Calculated properties

formula & space group & method & result \\
\hline
Cu3(CO3)2(OH)2 & P21/c & r2SCAN meta-GGA & single-crystal elastic constant C44 35.7 GPa; single-crystal elastic constant C55 26.7 GPa; single-crystal elastic constant C66 19.2 GPa; single-crystal elastic constant C15 23.0 GPa; single-crystal elastic constant C25 11.5 GPa; single-crystal elastic constant C35 3.0 GPa \\
rhombohedral La$_{2}$GeTe & R3m, No. 160 & HSE06 hybrid DFT & computed energy gap 0.26 eV \\
triclinic V$_{13}$Mo$_{2}$ & P$\bar{1}$, No. 2 & r2SCAN meta-GGA & single-crystal elastic constant C11 253 GPa; single-crystal elastic constant C12 116 GPa; single-crystal elastic constant C13 127 GPa; single-crystal elastic constant C22 254 GPa; single-crystal elastic constant C23 134 GPa; single-crystal elastic constant C33 234 GPa \\
triclinic BaCu$_{2}$SiSeS$_{3}$ & P1, No. 1 & r2SCAN shifted to the HSE06 gap & long-wavelength index of refraction 2.35; electronic part of the relative permittivity (ε$_{el}$) 5.52; refractive index at a wavelength of 589 nm 2.48; static electronic birefringence 0.180; double refraction for 589 nm light 0.222; Abbe's number 13 \\